Calculations on Mg9AlPd4Cu2 in Cm (middle pair) with DFT-LDA yield a DOS near E<sub>F</sub> (about ±0.4 eV) of 0.334 states/eV per atom.